First-principles data

SrTiO3-based perovskite alloy with 1 Ca on the Sr sublattice and 1 Hf on the Ti sublattice per 8 formula units, SQS, no configurational averaging, zero stress, space group: P1, pseudocubic axes: a ≤ b ≤ c by DFT-PBEsol (remark: the same calculation in r2SCAN+rVV10 missed its lab check; the perovskite cell's tilts and polarity may come from its cation order; the cell is polar, so this may be a frozen ferroelectric's response; omits the quantum motion that keeps real SrTiO3 non-polar) => polar soft-mode frequency ωSM along a 186 cm⁻¹, frequency of the soft mode polarized along b 48 cm⁻¹, soft-mode frequency along the c axis 74 cm⁻¹, proportion of the ionic dielectric response along a arising from the soft phonon 0.12, soft-mode fraction of the ionic dielectric constant along b 0.10, Δε_soft/ε_ion along c 0.10
BaTiO3-based perovskite alloy with 2 Na on the Ba sublattice and 2 Nb on the Ti sublattice per 8 formula units, single SQS, zero stress, space group Cm, pseudocubic a ≤ b ≤ c by DFT (LDA) (remark: the same calculation in r2SCAN+rVV10 missed its lab check; the cell is polar, so this may be a frozen ferroelectric's response) => polar soft-mode frequency ωSM along a 79 cm⁻¹, frequency of the soft mode polarized along b 79 cm⁻¹, soft-mode frequency along the c axis 87 cm⁻¹, proportion of the ionic dielectric response along a arising from the soft phonon 0.26, soft-mode fraction of the ionic dielectric constant along b 0.26, Δε_soft/ε_ion along c 0.18
perovskite BaTiO3 with 6 La for Ba and 6 Al for Ti in 8 formula units, one quasi-random cell, stress-free, space group Ama2, pseudocubic axes a ≤ b ≤ c by DFT-PBEsol (remark: the same calculation in r2SCAN+rVV10 missed its lab check) => polar soft-mode frequency ωSM along a 159 cm⁻¹, frequency of the soft mode polarized along b 165 cm⁻¹, soft-mode frequency along the c axis 165 cm⁻¹, proportion of the ionic dielectric response along a arising from the soft phonon 0.48, soft-mode fraction of the ionic dielectric constant along b 0.24, Δε_soft/ε_ion along c 0.24
perovskite SrZrO3 with 2 Ga substituting for Zr and 1 O vacancy per 8 formula units, lowest-energy ordering among those sampled, stress-free, SG Amm2, pseudocubic lattice parameters ordered a ≤ b ≤ c by DFT-PBEsol (remark: the same calculation in r2SCAN+rVV10 missed its lab check; the cell is polar, so this may be a frozen ferroelectric's response; its symmetry isn't settled) => polar soft-mode frequency ωSM along a 66 cm⁻¹, frequency of the soft mode polarized along b 66 cm⁻¹, soft-mode frequency along the c axis 93 cm⁻¹, proportion of the ionic dielectric response along a arising from the soft phonon 0.15, soft-mode fraction of the ionic dielectric constant along b 0.15, Δε_soft/ε_ion along c 0.13
V-doped rutile TiO2 (4 V on Ti sites and 1 Ti vacancy per 16 formula units), minimum-energy configuration among those examined, no residual stress, sp. gr. C2, rutile parent-cell axes (a ≤ b) by r2SCAN+rVV10 (remark: this method missed its lab check; functionals disagree on how polar it is; the cell is polar, so this may be a frozen ferroelectric's response; undoped rutile TiO2 comes out much too soft) => polar soft-mode frequency ωSM along a 59 cm⁻¹, frequency of the soft mode polarized along b 59 cm⁻¹, soft-mode frequency along the c axis 92 cm⁻¹, proportion of the ionic dielectric response along a arising from the soft phonon 0.25, soft-mode fraction of the ionic dielectric constant along b 0.25, Δε_soft/ε_ion along c 0.11
C-substituted anatase TiO2 (1 C on Ti sites per 16 formula units), stress-free, space group P1, the ideal anatase cell's axes a ≤ b by DFT-PBEsol (remark: the same calculation in r2SCAN+rVV10 missed its lab check; the cell is polar, so this may be a frozen ferroelectric's response) => polar soft-mode frequency ωSM along a 253 cm⁻¹, frequency of the soft mode polarized along b 240 cm⁻¹, soft-mode frequency along the c axis 315 cm⁻¹, proportion of the ionic dielectric response along a arising from the soft phonon 0.10, soft-mode fraction of the ionic dielectric constant along b 0.11, Δε_soft/ε_ion along c 0.19
perovskite polymorph of KNbO3, Cm phase, (110) film biaxially strained by +2%, pseudocubic setting with a ≤ b by r2SCAN+rVV10 (remark: this method missed its lab check; functionals give different space groups; the cell is polar, so this may be a frozen ferroelectric's response; one mode may be slightly unstable; r2SCAN+rVV10 missed a lab check of how strain shifts anatase's soft mode) => polar soft-mode frequency ωSM along a 225 cm⁻¹, frequency of the soft mode polarized along b 225 cm⁻¹, soft-mode frequency along the c axis 232 cm⁻¹, proportion of the ionic dielectric response along a arising from the soft phonon 0.45, soft-mode fraction of the ionic dielectric constant along b 0.45, Δε_soft/ε_ion along c 0.16
perovskite polymorph of LaLuO3, P-1 phase, (110) film, biaxial strain of 0%, a ≤ b in pseudocubic notation by DFT-PBEsol (remark: the same calculation in r2SCAN+rVV10 missed its lab check; r2SCAN+rVV10 missed a lab check of how strain shifts anatase's soft mode) => polar soft-mode frequency ωSM along a 125 cm⁻¹, frequency of the soft mode polarized along b 83 cm⁻¹, soft-mode frequency along the c axis 125 cm⁻¹, proportion of the ionic dielectric response along a arising from the soft phonon 0.21, soft-mode fraction of the ionic dielectric constant along b 0.48, Δε_soft/ε_ion along c 0.20
BaTiO3-based perovskite alloy with 1 Zn on the Ti sublattice and 2 La on the Ba sublattice per 8 formula units, most favorable arrangement found, cell and ions relaxed, space group Cm (No. 8), referred to pseudo-cubic axes a ≤ b ≤ c by DFT (LDA) (remark: the same calculation in r2SCAN+rVV10 missed its lab check; the cell is polar, so this may be a frozen ferroelectric's response) => polar soft-mode frequency ωSM along a 49 cm⁻¹, frequency of the soft mode polarized along b 147 cm⁻¹, soft-mode frequency along the c axis 147 cm⁻¹, proportion of the ionic dielectric response along a arising from the soft phonon 0.84, soft-mode fraction of the ionic dielectric constant along b 0.14, Δε_soft/ε_ion along c 0.14
anatase TiO2 with 2 Y for Ti and 1 O vacancy in 24 formula units, lowest arrangement found, stress-free, space group Pm, the ideal anatase cell's axes a ≤ b by r2SCAN+rVV10 (remark: this method missed its lab check; the cell is polar, so this may be a frozen ferroelectric's response) => polar soft-mode frequency ωSM along a 244 cm⁻¹, frequency of the soft mode polarized along b 250 cm⁻¹, soft-mode frequency along the c axis 309 cm⁻¹, proportion of the ionic dielectric response along a arising from the soft phonon 0.39, soft-mode fraction of the ionic dielectric constant along b 0.39, Δε_soft/ε_ion along c 0.11
Ruddlesden-Popper Sr4Zr3O10, (001) film at -2% biaxial strain, space group P21/c, the ideal Ruddlesden-Popper cell's axes a ≤ b by DFT-PBEsol (remark: the same calculation in r2SCAN+rVV10 missed its lab check; the Ruddlesden-Popper cell can't hold tilts that may lower it; r2SCAN+rVV10 missed a lab check of how strain shifts anatase's soft mode) => polar soft-mode frequency ωSM along a 78 cm⁻¹, frequency of the soft mode polarized along b 78 cm⁻¹, soft-mode frequency along the c axis 155 cm⁻¹, proportion of the ionic dielectric response along a arising from the soft phonon 0.10, soft-mode fraction of the ionic dielectric constant along b 0.10, Δε_soft/ε_ion along c 0.13
Ba4Ti3O10 (Ruddlesden-Popper), (001) growth plane, 0% equibiaxial strain, Fmm2, ideal Ruddlesden–Popper axes a ≤ b by DFT (LDA) (remark: the same calculation in r2SCAN+rVV10 missed its lab check; the cell is polar, so this may be a frozen ferroelectric's response; r2SCAN+rVV10 missed a lab check of how strain shifts anatase's soft mode) => polar soft-mode frequency ωSM along a 117 cm⁻¹, frequency of the soft mode polarized along b 117 cm⁻¹, soft-mode frequency along the c axis 122 cm⁻¹, proportion of the ionic dielectric response along a arising from the soft phonon 0.60, soft-mode fraction of the ionic dielectric constant along b 0.60, Δε_soft/ε_ion along c 0.14
perovskite BaZrO3 with 4 Zr replaced by Sn in a supercell of 8 formula units, one quasirandom cell at its zero-stress lattice parameters, P2/m space group, pseudocubic axes ordered a ≤ b ≤ c by DFT (LDA) (remark: the same calculation in r2SCAN+rVV10 missed its lab check; its symmetry isn't settled) => polar soft-mode frequency ωSM along a 119 cm⁻¹, frequency of the soft mode polarized along b 119 cm⁻¹, soft-mode frequency along the c axis 121 cm⁻¹, proportion of the ionic dielectric response along a arising from the soft phonon 0.41, soft-mode fraction of the ionic dielectric constant along b 0.37, Δε_soft/ε_ion along c 0.40
anatase cell of 16 TiO2 units with 1 Zn and 2 Ta occupying Ti positions, lowest-energy arrangement identified, zero stress, space group P-4m2, ideal anatase cell setting with a ≤ b by DFT (LDA) (remark: the same calculation in r2SCAN+rVV10 missed its lab check) => polar soft-mode frequency ωSM along a 243 cm⁻¹, frequency of the soft mode polarized along b 243 cm⁻¹, soft-mode frequency along the c axis 332 cm⁻¹, proportion of the ionic dielectric response along a arising from the soft phonon 0.57, soft-mode fraction of the ionic dielectric constant along b 0.57, Δε_soft/ε_ion along c 0.32
Ruddlesden-Popper Sr4Ti3O10 with 2 Ti replaced by Zr per 2 formula units, most stable configuration found, zero-stress relaxation, SG P21/c, axes a ≤ b as in the ideal Ruddlesden-Popper cell by DFT-PBEsol (remark: the same calculation in r2SCAN+rVV10 missed its lab check; the Ruddlesden-Popper cell can't hold tilts that may lower it) => polar soft-mode frequency ωSM along a 121 cm⁻¹, frequency of the soft mode polarized along b 121 cm⁻¹, soft-mode frequency along the c axis 182 cm⁻¹, proportion of the ionic dielectric response along a arising from the soft phonon 0.23, soft-mode fraction of the ionic dielectric constant along b 0.23, Δε_soft/ε_ion along c 0.15
cell of 16 ZnO formula units in the NaCl structure with 1 Be substituting for Zn, fully optimized at 0 GPa, space group R3m, pseudocubic axes chosen so that a ≤ b ≤ c by DFT-PBEsol (remark: the same calculation in r2SCAN+rVV10 missed its lab check) => polar soft-mode frequency ωSM along a 168 cm⁻¹, frequency of the soft mode polarized along b 168 cm⁻¹, soft-mode frequency along the c axis 168 cm⁻¹
rock-salt MgO with 8 Cd for Mg in 16 formula units, one quasi-random cell, stress-free, space group P1, pseudocubic axes a ≤ b ≤ c by r2SCAN+rVV10 (remark: this method missed its lab check) => polar soft-mode frequency ωSM along a 132 cm⁻¹, frequency of the soft mode polarized along b 85 cm⁻¹, soft-mode frequency along the c axis 85 cm⁻¹, proportion of the ionic dielectric response along a arising from the soft phonon 0.23, soft-mode fraction of the ionic dielectric constant along b 0.16, Δε_soft/ε_ion along c 0.45
perovskite BaTiO3 with 1 Zn substituting for Ti and 1 O vacancy per 8 formula units, most favorable arrangement found, cell and ions relaxed, space group Cm (No. 8), referred to pseudo-cubic axes a ≤ b ≤ c by DFT-PBEsol (remark: the same calculation in r2SCAN+rVV10 missed its lab check; the cell is polar, so this may be a frozen ferroelectric's response) => polar soft-mode frequency ωSM along a 123 cm⁻¹, frequency of the soft mode polarized along b 123 cm⁻¹, soft-mode frequency along the c axis 149 cm⁻¹, proportion of the ionic dielectric response along a arising from the soft phonon 0.15, soft-mode fraction of the ionic dielectric constant along b 0.15, Δε_soft/ε_ion along c 0.16
SrTiO3-based perovskite alloy with 2 Ba on the Sr sublattice and 2 Zr on the Ti sublattice per 8 formula units, monoclinic Cc, single special quasirandom structure at zero stress, pseudocubic axes a ≤ b ≤ c by DFT (LDA) (remark: the same calculation in r2SCAN+rVV10 missed its lab check; the cell is polar, so this may be a frozen ferroelectric's response; omits the quantum motion that keeps real SrTiO3 non-polar) => polar soft-mode frequency ωSM along a 181 cm⁻¹, frequency of the soft mode polarized along b 181 cm⁻¹, soft-mode frequency along the c axis 156 cm⁻¹, proportion of the ionic dielectric response along a arising from the soft phonon 0.11, soft-mode fraction of the ionic dielectric constant along b 0.11, Δε_soft/ε_ion along c 0.14
rock-salt MgO with 2 Al for Mg and 2 N for O in 16 formula units, lowest arrangement found, stress-free, space group Fmmm, pseudocubic axes a ≤ b ≤ c by r2SCAN+rVV10 (remark: this method missed its lab check) => polar soft-mode frequency ωSM along a 220 cm⁻¹, frequency of the soft mode polarized along b 220 cm⁻¹, soft-mode frequency along the c axis 234 cm⁻¹, proportion of the ionic dielectric response along a arising from the soft phonon 0.20, soft-mode fraction of the ionic dielectric constant along b 0.20, Δε_soft/ε_ion along c 0.12
rutile TiO2 with 4 Zn for Ti and 8 Sb for Ti in 12 formula units, lowest arrangement found, stress-free, space group P42/mnm, the ideal rutile cell's axes a ≤ b by r2SCAN+rVV10 (remark: this method missed its lab check; undoped rutile TiO2 comes out much too soft) => polar soft-mode frequency ωSM along a 174 cm⁻¹, frequency of the soft mode polarized along b 174 cm⁻¹, soft-mode frequency along the c axis 458 cm⁻¹, proportion of the ionic dielectric response along a arising from the soft phonon 0.23, soft-mode fraction of the ionic dielectric constant along b 0.23, Δε_soft/ε_ion along c 0.85
perovskite BaTiO3 with 1 Al substituting for Ti and 1 H interstitial per 8 formula units, lowest-energy configuration found, zero stress, space group P1, pseudocubic axes with a ≤ b ≤ c by r2SCAN+rVV10 (remark: this method missed its lab check; the cell is polar, so this may be a frozen ferroelectric's response) => polar soft-mode frequency ωSM along a 81 cm⁻¹, frequency of the soft mode polarized along b 141 cm⁻¹, soft-mode frequency along the c axis 169 cm⁻¹, proportion of the ionic dielectric response along a arising from the soft phonon 0.69, soft-mode fraction of the ionic dielectric constant along b 0.19, Δε_soft/ε_ion along c 0.23
perovskite BaTiO3 with 2 La for Ba and 2 Ga for Ti in 8 formula units, one quasi-random cell, stress-free, space group Cm, pseudocubic axes a ≤ b ≤ c by r2SCAN+rVV10 (remark: this method missed its lab check; the cell is polar, so this may be a frozen ferroelectric's response) => polar soft-mode frequency ωSM along a 75 cm⁻¹, frequency of the soft mode polarized along b 147 cm⁻¹, soft-mode frequency along the c axis 147 cm⁻¹, proportion of the ionic dielectric response along a arising from the soft phonon 0.49, soft-mode fraction of the ionic dielectric constant along b 0.14, Δε_soft/ε_ion along c 0.14
SrZrO3-based perovskite alloy with 1 La on the Sr sublattice and 1 N on the O sublattice per 8 formula units, lowest-energy configuration found, zero stress, space group Pm, pseudocubic axes with a ≤ b ≤ c by DFT (LDA) (remark: the same calculation in r2SCAN+rVV10 missed its lab check; the cell is polar, so this may be a frozen ferroelectric's response) => polar soft-mode frequency ωSM along a 151 cm⁻¹, frequency of the soft mode polarized along b 157 cm⁻¹, soft-mode frequency along the c axis 110 cm⁻¹, proportion of the ionic dielectric response along a arising from the soft phonon 0.13, soft-mode fraction of the ionic dielectric constant along b 0.15, Δε_soft/ε_ion along c 0.21
rutile TiO2 with 1 Er for Ti and 1 Ta for Ti in 16 formula units, lowest arrangement found, stress-free, space group Cm, the ideal rutile cell's axes a ≤ b by DFT (LDA) (remark: the same calculation in r2SCAN+rVV10 missed its lab check; the rutile cell can't hold a distortion that may lower it; functionals disagree on how polar it is; the cell is polar, so this may be a frozen ferroelectric's response; undoped rutile TiO2 comes out much too soft) => polar soft-mode frequency ωSM along a 32 cm⁻¹, frequency of the soft mode polarized along b 32 cm⁻¹, soft-mode frequency along the c axis 37 cm⁻¹, proportion of the ionic dielectric response along a arising from the soft phonon 0.42, soft-mode fraction of the ionic dielectric constant along b 0.42, Δε_soft/ε_ion along c 0.82